First-principles data

1. HBr on Ge(100)-(2×1) where every dimer carries one SH on one atom and one H on the other, the SH always on the same side of the row, non-dissociative adsorption, θ = 0.78 nm⁻²: r²SCAN+rVV10 Bader charge on the adsorbate (net, positive for electron loss) -0.09 e, VL shift upon adsorption 0.20 eV
2. In(CH3)3 on bare Au(111), coverage 0.86 per nm², reacted: split into InC2H6 (on Au) and CH3 (on Au), 1 In-C bond opened: vdW-DF2 (remark: the same calculation in r2SCAN+rVV10 missed its lab check; the real surface's reconstruction is left out; other products may be lower) reactive chemisorption energy, gas-phase reference (negative = exothermic) -1.03 eV
3. AlN etching by aqueous HF<sub>2</sub>⁻ plus NH<sub>4</sub>⁺ (cluster Al(OH)<sub>2</sub>(H<sub>2</sub>O)-NHAl(OH)<sub>2</sub>(H<sub>2</sub>O), Al-N bond broken), 3 extra explicit H2O, [preassociated etchant] = 1 M, via initial coordination of the entering group to the metal: ωB97M-V/C-PCM//B3LYP-D4 (remark: this method missed its lab check; includes the metal's uptake of water; the metal may hold too few waters; forms with a further bridge, which can be much lower, were left out) G<sub>rel</sub> of the 1st TS (forming Al–F bond, 25 °C, zero at separated reactants) -6.8 kJ/mol, Gibbs free energy at 25 °C of intermediate Int1 (after the metal binds a new ligand other than water, before bond cleavage) referenced to the infinitely separated reactants -56.4 kJ/mol, Gibbs energy of the Al–F bond-forming transition state (TS2) at 25 °C measured from the reactants at infinite separation -27.7 kJ/mol
4. Pca2_1 ZrO<sub>2</sub>(001) ferroelectric capacitor with RhAl(110) top and bottom electrodes in short circuit, monodomain ferroelectric 8 cation layers thick, CsCl-phase RhAl strained to be commensurate with it, sharp interfaces, zero of polarization at cubic fluorite: LDA on r²SCAN+rVV10 geometries (remark: the same calculation in HSE06 missed its lab check) φ<sub>Bn</sub> at the interface where P points from the film into the electrode 1.73 eV
5. perovskite CaTiO<sub>3</sub> with 1 In and 1 Nb both substituting for Ti per 8 formula units, lowest-energy configuration found, zero stress, space group P1, pseudocubic axes a ≤ b ≤ c, single-domain response at 0 K and constant strain: DFT-LDA (remark: the same calculation in r2SCAN+rVV10 missed its lab check; the cell is polar, so this may be a frozen ferroelectric's response; r2SCAN+rVV10 overestimates undoped CaTiO3's permittivity) effective dielectric constant along the a axis over a ±1 MV/cm field range 128, P(1 MV/cm) − P(0) along a in the stiffer sense 10.09 μC cm⁻², energy storage density at 1 MV/cm along the a axis, in the stiffer sense 4.48 J/cm³, a-axis polarisation induced by a field of 1 MV/cm in the more polarisable sense 12.42 μC cm⁻², capacitive energy density at an a-axis electric field of 1 MV/cm with the softer polarity 5.29 J/cm³
6. additional N atom in a-Ta<sub>4</sub>N, avg. over cells, w/o ZPE: RPBE on rescaled r²SCAN geometries (remark: not checked against measurements; a learned potential made the glass) solution energy E<sub>s</sub> per dissolved atom at the energetically preferred site, from N<sub>2</sub> gas -2.16 eV
7. C2 on the Al-precovered (15.8 atoms nm⁻²), Al/Rh-terminated RhAl(110) surface, surface cell area 1.01 nm²: rev-vdW-DF2 (remark: this method missed its lab check on clean surfaces; the surface itself rearranges) formation energy relative to CH<sub>4</sub>(g) and H<sub>2</sub>(g) 4.23 eV, change in adsorption energy relative to the clean surface (positive = weaker binding) 0.49 eV
8. pristine Ta(110), reacted TaCl5 (split into Cl3Ta (on Ta) and 2 × Cl (on Ta)), areal coverage of 0.81 per square nanometer: r²SCAN on r²SCAN+rVV10 geometries (remark: other products may be lower) WF after adsorption 4.55 eV
9. Ir in Fm-3m, #225, O-S pair (O off-centre on a vacant Ir site and S off-centre on a vacant Ir site), supercell of 108 sites, O and S 5.41 Å apart on sites 4.72 Å apart, no host atom adjacent to both, 3 Ir around O, 4 Ir around S: RPBE on rescaled r²SCAN geometries (remark: the same calculation in r2SCAN missed its lab check on indium's pairs in Cu and Ag; may include binding to the vacancies beside the guests) binding energy (positive for attraction) 0.031 eV
10. SiO<sub>2</sub> on the {0001} faces of 4H-SiC (structural model 3), Si atom (bonded to 4 C at 1.85 to 1.90 Å; 3.6 Å from the defect's centre; 5.8 Å into the 4H-SiC from the interface at the Si face (0001) of 4H-SiC) at interstitial H (charge -1; 7.0 Å into the 4H-SiC from the interface at the C face (000-1) of 4H-SiC) in a stack: HSE06 ΔSCF (remark: atoms' shifts narrowly missed their lab check; one small model of the interface; the frozen core made Si's shifts 12% too large in test molecules) Si 2p core-level shift relative to the same atom in the defect-free structure -0.41 eV
11. bare Si(100), with buckled dimers (p(2×2)), surface Si atom (bonded to 3 Si, and to Ti of the adsorbate; 0.4 Å below the adsorbate-free surface's top heavy atom) beside intact adsorbed TiI4, coverage 0.85 per nm²: r²SCAN on r²SCAN+rVV10 geometries (remark: at best metastable, as a reacted form is lower; less sure, as electrons probably drifted into a level that the hole pulls down) Bader charge on Si in the core-hole state, including the charge of the hole -1.33 e
12. beta-Si<sub>3</sub>N<sub>4</sub>, Al<sub>Si</sub>–Ti<sub>Si</sub> pair, charge 0, spin 1/2, about C1 symmetry, nucleus: N with 3 Si at 1.74 to 1.76 Å, 2.8 Å from the atom with the most spin: DD-PBE0 on HSE06 geometries isotropic ¹⁴N hfcc 7.91 MHz, ¹⁴N anisotropic hyperfine constant b (A∥ = a + 2b) 6.72 MHz, ¹⁴N NQCC -1.20 MHz, site spin magnetisation (Voronoi-cell integration) 0.118 electrons